Calculated properties

NaPdAg6 (Fm-3m), wavelength: 633, thickness: 10; r²SCAN; plasma energy (minimum over polarisation directions) 6.08 eV; spectral reflectance at 633 nm 76 %; plasmonic quality factor −ε1/ε2 at 633 nm 1.74; CIELAB L* 86; red–green coordinate a* 3; b* (yellowness/blueness) 6
Li3SbTe8 (I4/mmm); r²SCAN+rVV10; plasma energy (minimum over polarisation directions) 4.99 eV; flat-surface solar absorptance 22 %; plasmonic quality factor −ε1/ε2 at 633 nm 1.76; spectral reflectance at 633 nm 80 %; luminous transmittance in daylight (10 nm film) 41 %; reflectance contrast between polarisations at 633 nm 4 points